Calculated properties

With PBEsol ΔSCF on r2SCAN+rVV10 geometries, we obtain for a C atom (in a molecule with no bond to the surface; bonded to 3 H and N; one of 6 alike) of intact adsorbed SiH(NMe2)3 on OH-terminated α-cristobalite SiO₂(101) bearing 4.9 single Si–OH groups per square nanometer (θ = 0.61 nm⁻²) (remark: not checked against measurements) a ΔBE(C 1s) vs. C bonded to 3 H and N in SiH(NMe2)3(g) of -0.30 eV.